Computed values

cubic palladium diselenide, Ti-on-Pd substitution, substitution level 1/8 by DFT-r2SCAN → a-axis length 6.232 Å, ⟨d_NN⟩ (dopant site, 6-fold coordination) 2.565 Å, relative variation of the volume per atom -0.235 %
BaAgBiSe3 in P21/m, (010) surface, 4.3 Å film by HISS → calculated E_g (direct) 2.656 eV
trigonal Ba4SrTa4O15 in P-3m1, no. 164 by DFT-HSE06 → atomic volume 14.2 Å³ per atom
orthorhombic Ga4AlAs5 in Imm2, no. 44, (100) facet, film 8.1 angstroms in thickness by optB88-vdW → electron affinity (EA) 3.94 eV
Y3Te2S2 in C2/m, (001) surface, 7.2 Å film by DFT-HSE06 → electronic DOS in a window of about ±0.2 eV centered on the Fermi energy 0.307 states/eV per atom
In3AlAs2Sb2 in Pm by DFT-HSE06 → calculated largest gap near E_F 0.247 eV, calculated E_LUMO − E_HOMO 0.247 eV
monoclinic Ba2MgAl2As4 in C2/m, no. 12, (010) facet, film 4.0 angstroms in thickness by SCAN+rVV10 → E_vac − E_VBM 3.72 eV
ZnTa2O6 in C2 by DFT-PBEsol → density ρ 7.791 g/cm³, average nearest-neighbor distance 1.885 Å, a-axis length 9.938 Å, b 3.849 Å, c 6.293 Å, lattice angle β of the conventional cell 112.1 °
orthorhombic TiV2Mn in Immm, no. 71 by DFT-PBEsol → electronic DOS in a window of about ±0.2 eV centered on the Fermi energy 1.036 states/eV per atom, average Fermi velocity 3.056 10⁵ m/s
trigonal Sc6RuP2 in P31m, no. 157, neutral Ru on the P site, periodic cell with 27 atoms by DFT-HSE06 → electronic DOS in a window of about ±0.4 eV centered on the Fermi energy 0.648 states/eV per atom
chalcopyrite zinc tin arsenide, vanadium-on-Zn substitution, substitution level 1/8 by optB88-vdW+U → calculated E_LUMO − E_HOMO 0.000 eV
Rh3Ni4, slab model of the (001) surface, thickness ≈ 12 Å, indexed as {100} in the underlying cubic cell, Ru substituted for the outermost Rh by DFT-r2SCAN → electronic DOS in a window of about ±0.2 eV centered on the Fermi energy 1.176 states/eV per atom, degree of spin polarisation around E_F -19.10 %, max. atomic spin moment m_s 0.953 μB
MgBiS2Br in C2/m, (100) surface, 12.6 Å film by HISS (remark: doubtful: it includes the strain energy of another functional's geometry) → surface energy per unit area 0.35 J/m^2
tetragonal Sc2V2Ge2N in I4/mmm, no. 139 by DFT-r2SCAN → a-axis length 3.906 Å, c 13.97 Å
orthorhombic Ba2TaRuO6 in Cmmm, no. 65, Cl-on-O substitution (next to 2 Ru), substitution level 1/18 by rMS-RPBEl (remark: doubtful: it includes the strain energy of another functional's geometry) → energy of substitution 2.11 eV
monoclinic VTeSe4 in C2/m, no. 12, 2D slab, number of layers: 3 by r²SCAN+D3(BJ) → work function 5.68 eV
pyrite-type lithium superoxide, (001) facet, film 7.2 angstroms in thickness by DFT-PBEsol (remark: doubtful: the cells may be in different spin or electronic states, so their differences needn't come from the stated change) → surface energy per unit area -0.01 J/m^2
hexagonal BaMnCO3F2 in P6_3/m, no. 176, K-on-Ba substitution, substitution level 1/6 by r²SCAN+rVV10 → calculated largest gap near E_F 3.169 eV, calculated E_LUMO − E_HOMO 0.000 eV
trigonal Sc3In2GaN6 in P-3m1, no. 164, neutral O in an interstitial position, vs. pure elements, 36 atoms/cell by DFT (LDA) (remark: doubtful: it includes the strain energy of another functional's geometry) → defect formation enthalpy ΔH_f -0.92 eV
rhombohedral Ga2AlB2As5 in R3m, no. 160 by PET-OMAD-S (machine-learned potential) → C44 41.61 GPa, Poisson's ratio from the Hill-averaged bulk and shear moduli 0.259, empirical Vickers hardness estimate 7.229 GPa, longitudinal wave velocity of the polycrystalline aggregate 5.464 km/s, polycrystalline transverse sound velocity 3.114 km/s, θ_D^el 386.7 K
tetragonal Zr4RuPd in P4/mmm, no. 123, neutral Ru vacancy, vs. pure elements, 24 atoms/cell by DFT-HSE06 (remark: doubtful: it includes the strain energy of another functional's geometry) → defect formation enthalpy ΔH_f 2.27 eV
In2NP in Cm, neutral O interstitial, 36-atom cell, from the pure elements by DFT-PBEsol → defect formation enthalpy ΔH_f -1.53 eV
monoclinic Fe5Co3B8 in Cm, no. 8 by DFT-HSE06 → electronic DOS in a window of about ±0.4 eV centered on the Fermi energy 0.230 states/eV per atom, degree of spin polarisation around E_F -21.42 %, max. atomic spin moment m_s 2.687 μB
monoclinic LaPt2Ni in C2/m, no. 12 by WC → electronic DOS in a window of about ±0.4 eV centered on the Fermi energy 0.781 states/eV per atom, max. atomic spin moment m_s 0.001 μB